r2SCAN meta-GGA predicts that Al1 Mo4 W1 (C2/m) has an avg. distance from Mo to its 8 NNs of 2.709 Å.

r2SCAN meta-GGA gives Mo1 Nb2 Ta1 W2 (C2/m) an avg. distance from Mo to its 8 NNs of 2.784 Å and an avg. distance from W to its 8 NNs of 2.796 Å.